DFT results

Crystal & Symmetry & Case & Functional & Remark & Result \\
\hline
YbH$_2$O$_2$Cl(010) surface & P2$_1$/m, #11 & thickness t = 7.0 Å & r2SCAN+D3(BJ) & 4f levels left out & electron affinity 2.24 eV \\
La5Pb3C & P63/mcm & - & DFT (r2SCAN) & - & density of states within about 0.4 eV of the Fermi level 0.727 states/eV per atom \\